- H transfer from adsorbed H2O to the surface, leaving adsorbed OH, on Rh(211) already bearing 1.7 MeCp ligands per square nanometer, periodic surface cell of 1.78 square nanometres: rev-vdW-DF2 (remark: this method missed its lab check on clean surfaces' barriers; the layer has a lower arrangement that the search missed; counts from the reactant's rearranged layer) reverse reaction barrier with respect to separately adsorbed products 1.31 eV
- Al-V co-doped m-Hf0.5Zr0.5O2 (P21/c), 9.38 cat% Al and 9.38 cat% V, zero stress, one Hf13Zr13Al3V3O64 special quasirandom structure (SQS): r²SCAN+rVV10 (remark: not checked against measurements) tr(ε∞)/3 4.88
- reaction NiCp(NO)* → Ni(Cp)* + NO* on Si-terminated NiSi2(111) precovered with 2.6 N(CH3)2 per nm², periodic surface cell of 1.15 square nanometres: r²SCAN+rVV10//rev-vdW-DF2 (remark: the same calculation in rev-vdW-DF2 missed its lab check on clean surfaces' barriers; it binds differently on the clean surface) transition-state destabilisation relative to the clean surface, both energies referenced to the gas (positive = less stable) 0.13 eV
- amorphous GaZnO_x (Ga/Zn = 1/1), Zn atom (bonded to 4 O at 1.89 to 2.07 Å), pristine, quenched model 6: HSE06 on r²SCAN geometries (remark: such values missed their lab check; a learned potential made the glass) zinc-67 quadrupolar coupling C_Q -24.3 MHz
- amorphous In-Ga oxide (In:Ga = 1:5), O atom (bonded to 2 In and 2 Ga at 1.84 to 2.52 Å), defect-free, quenched sample 3: DFT-r2SCAN (remark: such values missed their lab check; a learned potential made the glass) ¹⁷O NMR quadrupolar coupling parameter C_Q 3.47 MHz, quadrupole asymmetry parameter η 0.62
- low-density amorphous InGaZnO4 (5.24 g/cm³), O atom (of a hydroxyl; neighbours Zn at 2.03 Å (which has 4 O), Zn at 2.08 Å (4 O), Zn at 2.10 Å (4 O); H at 0.966 Å; 0.97 Å from the defect) at interstitial H (charge +1; as a hydroxyl; nearest metals Zn at 2.7 Å, Zn at 2.7 Å, Zn at 2.7 Å, Zn at 3.5 Å and In at 3.8 Å): r²SCAN with a full core hole (remark: such values missed their lab check; a learned potential made the glass) ΔE_onset (O K-edge XAS, relative to the same atom without the defect) 2.49 eV, shift in the center of gravity of the O K-edge absorption relative to the same atom without the defect 1.07 eV
- Cu(vtms) adsorbed on Al/Cu-terminated θ-CuAl2(101), vtms: vinyltrimethylsilane, SiC5H12: rev-vdW-DF2 longest C-Si bond length in the adsorbate 1.90 Å
- silicon–oxygen bond rupture by OH⁻ together with N(CH3)4⁺ in water for the Si(OSiH3)(CH3)2–OSiH3 cluster representing a low-k organosilicate, 3 more waters included explicitly, 1 mol dm⁻³ etchant with its components already associated, proceeds associatively: r²SCAN-D4/SMD//B3LYP-D4 (remark: this method missed its lab check; the change with temperature is unreliable) log10 of the reaction rate per bond in 1/s from the Eyring equation at 80 °C with the preassociated etchant complex at 1 M 2.2
- AlN(10-10) at zero adsorbate coverage, etch step *AlCl2 + Cl2(g) → *AlCl2-Cl + Cl (on 1 Al and 1 N), where Cl is shared with Al (Cl2 splitting its Cl-Cl bond; once the site has reacted with 2 Cl2), in-plane supercell area: 0.93 nm2: r²SCAN+rVV10 (remark: not checked against measurements; a barrierless path may exist; a higher saddle may lie on the way; a lower path may exist; other bonds change too; the product is barely a minimum; the product isn't quite the equation's; the saddle covers only a later part of the step; the saddle covers only part of the step) Eb,rev 0.00 eV
- the reaction AlH2(iPr-amd)* → AlH2* + iPr-amd* on Al-terminated NiAl(100), iPr-amd: N,N'-diisopropylacetamidinate: harmonic transition-state theory on rev-vdW-DF2 (remark: this method missed its lab check on barriers; the barrier may be far too high, as the path may not begin at the reactant's lowest pose) log10(k1/s⁻¹), forward step, T = 200 °C 6.8, log10(k1/s⁻¹), forward step, T = 300 °C 8.0, log10(k1/s⁻¹), forward step, T = 400 °C 8.9, 300 °C reverse rate constant per site at unit coverages, log10(k/s⁻¹) 4.5, common logarithm of the reaction probability per molecule striking the surface from the gas at 300 °C 0.0
- bcc W Σ17(530)/[001] symmetric tilt GB with B solute atoms, 1.14 solutes per nm² of boundary: DFT-r2SCAN (remark: this method missed its lab check) minimum segregation energy over all sites, relative to the most stable bulk W site (negative if bound) -3.97 eV
- gaseous MnCp(CO)(PF3)⁺, quartet, cation of: carbonyl(cyclopentadienyl)(trifluorophosphine)manganese: B2GP-PLYP-D3(BJ)//ωB97X-D3(BJ) (remark: a ground state's spin is unsure) ΔE(quartet → sextet) excluding zero-point energy 0.12 eV
- C2H6 adsorption complex on clean Al(111), molecular adsorption, coverage 0.91 nm⁻²: vdW-DF2 (remark: the same calculation in r2SCAN+rVV10 missed its lab check) adsorbate binding energy Eb (more negative = stronger binding) -0.20 eV
- Zn2SnO4 (P4122) with Ta/(Ta+Sn) = 6.25% (7.7×10²⁰ cm⁻³), periodically repeated neutral dopants, lattice constants fixed at the undoped r2SCAN values, no SOC: LAK on r²SCAN geometries (remark: not checked against measurements) mean E − E_VBM of the Ta d level in the CB 4.35 eV, onset of the Ta d band within the conduction band, measured from the valence band top 4.06 eV, upper edge of the Ta d level in the conduction band relative to the VBM 4.74 eV, Ta d-level occupancy (level in the CB) 0.0 %, Ta character of the Ta d level in the conduction band 63 %
- amorphous Si2N2O with 1.7 NH2, 3.4 OH and 3.4 NH per nm², etch step (*N)(*O)2Si(NH2) + H2O(g) → (*O)2Si(NH2)(OH) + *NH (H2O breaking the Si-N back bond), at the Si that starts bonded to O at 1.63, O at 1.64, N at 1.71 and N at 1.72 Å, whose 1.72 Å bond breaks, 1.18 nm² cell: r²SCAN+rVV10 (remark: not checked against measurements; one patch of a glass that a learned potential made; one site of one small amorphous model; the surface is metastable, as it has a lower form) adsorption energy E_ads before reaction (negative = exothermic) -0.92 eV, reaction energy from separated reactants to product at the most favorable site found -0.18 eV
- Mg3CdTe4 (P-43m), lanthanum substituting for magnesium (LaMg), atomically ordered alloy: DD-RSH-CAM (remark: this charge state isn't settled) nearest-neighbor La-Te distance (charge state +1) 3.07 Å, off-center displacement of La (charge state +1) 0.03 Å, nearest-neighbor La-Te distance (charge state -1) 3.09 Å, off-center displacement of La (charge state -1) 0.27 Å